Simulation summary

When Ni$_4$PdCu (space group C2/m, #12) is calculated with r2SCAN + SOC, the orbital magnetic moment of palladium with spins along [0.05 0 1] is 0.016 μ_B, the orbital magnetic moment of copper with spins along [0.05 0 1] is 0.003 μ_B, the m$_{orb}$(Pd) for M ∥ b is 0.019 μ_B and the m$_{orb}$(Cu) for M ∥ b is 0.002 μ_B.

We ran r2SCAN + SOC on NaOsF$_6$ (space group Fm$\bar{3}$m, #225) and found that its orbital contribution to the Os magnetic moment with spins oriented along the c axis is -0.132 μ_B, its orbital contribution to the F magnetic moment with spins oriented along the c axis is 0.010 μ_B, its Os orbital moment for magnetization along [110] is -0.138 μ_B and its F orbital moment for magnetization along [110] is 0.010 μ_B.

We ran r2SCAN + SOC on TaFeIrZn (space group F$\bar{4}$3m, #216) and found that its orbital contribution to the Fe magnetic moment with spins oriented along the c axis is 0.098 μ_B, its orbital contribution to the Ir magnetic moment with spins oriented along the c axis is 0.044 μ_B and its iridium orbital moment m$_{orb}$ for S ∥ a is 0.026 μ_B.

When V3MoRh2 (space group Cmmm) is calculated with r2SCAN + SOC, the m$_{orb}$(Mo) for M ∥ b is -0.002 μ_B and the molybdenum orbital moment m$_{orb}$ for S ∥ a is -0.003 μ_B.